{"compound": "Ge3Si13", "space_group": "Cm", "system": "-1% uniaxial strain along [100]", "method": "Tersoff (force field)", "volume per atom [Å³/atom]": 20.4}